1. hexagonal molybdenum phosphide, ε_[11-20] = -1.5%, uniaxial: DFT (PBEsol) resistivity ρ at 300 K 10.0 uOhm cm
2. MgSnN2 (magnesium tin nitride) (R-3m, No. 166): DFT (PBEsol) (remark: without LO-TO splitting) ω_max(Γ) 585 1/cm